[SCAN] tetragonal silver gallium disulfide, neutral vacant Ag site, 32-atom host supercell, chemical potentials taken from the elemental phases (remark: doubtful: it includes the strain energy of another functional's geometry): formation energy = 1.2 eV
[PBE] NbMnGe4, (100) film, about 8 Å thick ({001} on the underlying tetragonal axes), with Si for the outermost Ge: workfunction = 4.5 eV
[HSE06@PBE] zinc-blende GaP (space group F-43m), (110) surface, 15.6 Å film: computed Eg^dir = 2.466 eV [measured: bulk GaP (zincblende, F-43m): smallest direct gap 2.78 eV (300 K, at zone centre)]
[LAK] tetragonal NbSiAs (space group P4/nmm), neutral vacant As site, periodic cell with 24 atoms: density of states within about 0.4 eV of the Fermi energy = 0.274 states/eV per atom
[PBEsol] monoclinic YLaGe₂O₇ (space group C2): electron band mass = 0.46 m0
[optB88-vdW] cubic rubidium trifluorocadmate (space group Pm-3m), neutral vacant Cd site, periodic cell with 40 atoms (remark: doubtful: the moment doesn't fit the electron count, so bands are partly filled on this k-mesh): computed largest spacing between adjacent energy levels near the Fermi level = 3.645 eV, computed energy of the lowest unoccupied state relative to the highest occupied state = 0.000 eV
[PBE] hexagonal HfMoP(10-10) slab (space group P-62m), 6.0-Å-thick slab: specific surface energy = 2.2 J/m²
[vdW-DF] AlB2-type hafnium diboride(11-20) slab (space group P6/mmm), 9.4-Å-thick slab (remark: doubtful: it includes the strain energy of another functional's geometry): specific surface energy = 3.5 J/m²